Formula & System & Method & Remark & Initial-state oxygen 1s core-electron binding energy minus its mean value in the film without defects [eV] & Defect-induced initial-state shift in the O 1s binding energy of the same atom [eV] \\
\hline
amorphous In-Ga-Zn oxide (In:Ga:Zn = 5:1:6) & O atom (bonded to 2 In and 2 Zn; 3.85 Å from the defect) at interstitial H (charge -1; as H on metal; nearest metals Zn at 1.6 Å, In at 2.0 Å, In at 3.3 Å, In at 3.3 Å and Zn at 3.4 Å) & DFT-r2SCAN & not checked against measurements; a learned potential made the glass; usually not the lowest form at this charge; without the cell's charged background, about 0.2 eV higher per unit of positive charge; with the core hole its sign may differ & 0.02 & -0.04 \\
amorphous In-Ga oxide (In:Ga = 2:1) & O atom (bonded to 3 In and 1 Ga; 3.70 Å from the defect) at interstitial H (charge -1; as a hydroxyl; nearest metals In at 2.6 Å, In at 2.6 Å, In at 2.6 Å, Ga at 2.8 Å and In at 2.9 Å) & DFT-r2SCAN & not checked against measurements; a learned potential made the glass; it may ionize in a larger cell; metals trap two of the electrons, and in HSE06 such forms are almost never as stable as charge +1; without the cell's charged background, about 0.2 eV higher per unit of positive charge; with the core hole its sign may differ & 0.07 & -0.31 \\